DFT results

* Br6 Li1 Na1 Pa1 (P-31c): r2SCAN+rVV10 spacing between the uppermost valence band and the next one of like spin 0.00 eV, splitting between the highest spin-up and highest spin-down valence states 2.30 eV
* O12 Pu1 Rb2 Ta3 (R-3m): r2SCAN spacing between the uppermost valence band and the next one of like spin 0.00 eV
* Fe1 I1 O6 Pb1 (P312): r2SCAN spacing between the uppermost valence band and the next one of like spin 0.00 eV
* Co1 O5 Ra3 (I4/mcm): r2SCAN+U spacing between the uppermost valence band and the next one of like spin 0.00 eV
* O6 Po1 Pu2 (P-3m1): r2SCAN spacing between the uppermost valence band and the next one of like spin 0.05 eV
* Cl5 Mn1 Pb1 Rb1 (C2/c): r2SCAN+U+rVV10 spacing between the uppermost valence band and the next one of like spin 0.23 eV
* EuI2 (Pnma): r2SCAN+rVV10 spacing between the uppermost valence band and the next one of like spin 0.00 eV, splitting between the highest spin-up and highest spin-down valence states 2.44 eV
* Al1 Co1 Fe1 S4 (P4122): r2SCAN spacing between the uppermost valence band and the next one of like spin 0.00 eV
* Mg4MnSe5 (C2/m): r2SCAN spacing between the uppermost valence band and the next one of like spin 0.20 eV
* Co1 Cs1 S3 Y1 (Cmcm): r2SCAN+rVV10 spacing between the uppermost valence band and the next one of like spin 0.10 eV
* BaSrCeCrO6 (P1): r2SCAN+U spacing between the uppermost valence band and the next one of like spin 0.00 eV
* FeCm3O6 (Cmc21): r2SCAN+U spacing between the uppermost valence band and the next one of like spin 0.00 eV
* Ag1 Bi1 Cl6 Tl1 (C2): r2SCAN+rVV10 spacing between the uppermost valence band and the next one of like spin 0.13 eV
* Cl4 Np2 O3 (P-1): r2SCAN+rVV10 spacing between the uppermost valence band and the next one of like spin 0.00 eV
* gadolinium(III) telluride (Gd2Te3) (Pnma): r2SCAN+rVV10 spacing between the uppermost valence band and the next one of like spin 0.20 eV
* Ba1 H8 Mg2 Mn1 (P-3m1): r2SCAN spacing between the uppermost valence band and the next one of like spin 0.06 eV
* β-sodium manganese dioxide: r2SCAN+U spacing between the uppermost valence band and the next one of like spin 0.50 eV
* Cr1 Ga1 Ni1 O4 (Imma): r2SCAN+U spacing between the uppermost valence band and the next one of like spin 0.24 eV
* OsBr3Cl (Cc): r2SCAN+rVV10 spacing between the uppermost valence band and the next one of like spin 0.04 eV
* Fe1 Mn1 Se2 (P-4m2): r2SCAN+rVV10 spacing between the uppermost valence band and the next one of like spin 0.01 eV
* Cl6 Cs1 Na1 Np1 (P-31c): r2SCAN+rVV10 spacing between the uppermost valence band and the next one of like spin 0.00 eV, splitting between the highest spin-up and highest spin-down valence states 1.20 eV
* C12H16Cl2CuN4O4 (P21/c): r2SCAN+rVV10 spacing between the uppermost valence band and the next one of like spin 0.00 eV, splitting between the highest spin-up and highest spin-down valence states 0.31 eV
* Cl6 Cu1 I1 Rb1 (C2): r2SCAN+rVV10 spacing between the uppermost valence band and the next one of like spin 0.27 eV
* Br5 Cd1 Mn1 Rb1 (C2/c): r2SCAN+U+rVV10 spacing between the uppermost valence band and the next one of like spin 0.00 eV
* ferric arsenate (FeAsO4) (P6422): r2SCAN+U spacing between the uppermost valence band and the next one of like spin 0.00 eV
* Ge1 Mn1 O4 Zn1 (Pnma): r2SCAN+U spacing between the uppermost valence band and the next one of like spin 0.00 eV
* Cl6 Fr1 W1 (C2/c): r2SCAN+U+rVV10 spacing between the uppermost valence band and the next one of like spin 0.90 eV
* Cu2 O10 P2 U1 (C2/m): r2SCAN spacing between the uppermost valence band and the next one of like spin 0.00 eV
* Br8 Pb3 V1 (R-3m): r2SCAN+U+rVV10 spacing between the uppermost valence band and the next one of like spin 0.04 eV
* copper metaphosphate (CuP2O6) (C2/c): r2SCAN spacing between the uppermost valence band and the next one of like spin 0.24 eV
* Pb2MnSnCl8 (P2/m): r2SCAN+U+rVV10 spacing between the uppermost valence band and the next one of like spin 0.18 eV
* Ba2 Cr1 O4 (P21/m): r2SCAN+U spacing between the uppermost valence band and the next one of like spin 0.15 eV